Calculated properties

Sr₂GaTaO₆ (strontium gallium tantalate) (I4/m), (001) in-plane biaxial strain of +1%; GGA-PBE; energy difference ΔE with respect to the unstrained lattice 1.691 meV per atom; ⟨σ_∥⟩ (tension positive) 2.327 GPa